Simulation summary

With r2SCAN+rVV10, we obtain for Al/Ta co-doped tetragonal ZrO2 (P42/nmc) with 6.25% Al and 6.25% Ta on the cation sites (clamped to the polar phase's (001) plane at -2% biaxial strain, in its own lowest orientation, one quasi-random Zr28Al2Ta2O64 cell) (remark: not checked against measurements; the tetragonal cell is distorted, and is tetragonal only on average) a mean electronic dielectric constant of 5.03.